Calculated properties

Zr<sub>2</sub>CN [C2/m], -1.6% uniaxial strain along [010] by DFT-LDA → maximum distance from C to its first-shell neighbors 2.333 Å, mean transverse strain ε<sub>trans</sub> 0.370 %